Crystal, Space group, System, experiment, Method, Remark, Result
Ba₄BiO₆, R3̄c, "+2.4% biaxial strain in the (10-10) plane, other dimensions held", -, r²SCAN, -, "electronic DOS in a window of about ±0.4 eV centered on the Fermi energy 0.235 states/eV per atom; energy difference ΔE with respect to the unstrained lattice 12.35 meV/atom; average in-plane normal stress (+ tensile, − compressive) 4.018 GPa"
FeCo₂B, Pnma, +0.5% biaxial strain in the (100) plane, -, r²SCAN, -, electronic DOS in a window of about ±0.4 eV centered on the Fermi energy 0.676 states/eV per atom; spin polarisation near the Fermi level -59.41 %; largest atomic spin magnetic moment 2.750 μB
SnPt3Se8, C2/m, +2.25% shear strain between [010] and [100], -, rev-vdW-DF2, doubtful: it relaxed to a cell whose proportions differ from the given one's by over 8%, electronic DOS in a window of about ±0.4 eV centered on the Fermi energy 0.236 states/eV per atom; energy difference ΔE with respect to the unstrained lattice 0.835 meV/atom; shearing stress (τ) 0.535 GPa
Sr₃Au₂Sn₃Pb, P1̄, P1 order with 0% unlike pairs, -, HSEsol, -, electronic DOS in a window of about ±0.4 eV centered on the Fermi energy 0.334 states/eV per atom
MoSn₃S₆Se₂, C2/m, at 3 GPa, -, MVS, -, electronic DOS in a window of about ±0.4 eV centered on the Fermi energy 0.473 states/eV per atom
Hf₃C₂Sb, P6₃/mmc, +0.75% biaxial strain in the (0001) plane, -, AM05, -, electronic DOS in a window of about ±0.4 eV centered on the Fermi energy 0.342 states/eV per atom
CdI2-type iron(II) bromide, -, spins parallel, "FeBr2 (CdI2 type, P-3m1): ordered moment 4.4 μB (for Fe, extrapolated to 0 K)", rVV10, -, electronic DOS in a window of about ±0.4 eV centered on the Fermi energy 0.848 states/eV per atom; spin polarisation near the Fermi level -98.83 %; largest atomic spin magnetic moment 3.467 μB
SnTaPt2Se8, P2/m, -, -, HSE, -, electronic DOS in a window of about ±0.4 eV centered on the Fermi energy 0.199 states/eV per atom
Nb₆Cr₅Ni, Immm, "-3.6% uniaxial strain along [001], other dimensions held", -, GGA-PBEsol, -, electronic DOS in a window of about ±0.4 eV centered on the Fermi energy 0.905 states/eV per atom; energy difference ΔE with respect to the unstrained lattice 18.64 meV/atom; axial stress under uniaxial loading (tensile positive) -12.19 GPa
ZrSeTe, P2₁/m, -, -, r2SCAN+D3(BJ), -, electronic DOS in a window of about ±0.4 eV centered on the Fermi energy 0.151 states/eV per atom
NbSn2, Fddd, "+1.6% biaxial strain in the (001) plane, other dimensions held", -, r²SCAN, -, "electronic DOS in a window of about ±0.4 eV centered on the Fermi energy 0.511 states/eV per atom; energy difference ΔE with respect to the unstrained lattice 8.206 meV/atom; average in-plane normal stress (+ tensile, − compressive) 3.677 GPa"
FeBi2PbO6, R3, R3 order with 42% unlike pairs, -, r²SCAN, -, electronic DOS in a window of about ±0.4 eV centered on the Fermi energy 0.158 states/eV per atom; spin polarisation near the Fermi level 31.76 %; largest atomic spin magnetic moment 3.853 μB; ΔE relative to the R3 ordered structure (100% unlike pairs) -11.07 meV/atom
Nb4Te5S3, Cm, -, -, r²SCAN, -, electronic DOS in a window of about ±0.4 eV centered on the Fermi energy 0.652 states/eV per atom
Sn₄Ta₄TeSe₃, I4mm, "+2% biaxial strain in the (001) plane, other dimensions held", -, r2SCAN+SOC, -, electronic DOS in a window of about ±0.4 eV centered on the Fermi energy 0.388 states/eV per atom
NaLiBa₂Nb₄O₁₂, I4/mmm, at 6 GPa, -, GGA-PBEsol, -, electronic DOS in a window of about ±0.4 eV centered on the Fermi energy 0.170 states/eV per atom
beta-Mn-type Mo₃Al₂C, -, "+1.6% uniaxial strain along [111], other dimensions held", -, SG4, -, electronic DOS in a window of about ±0.4 eV centered on the Fermi energy 0.686 states/eV per atom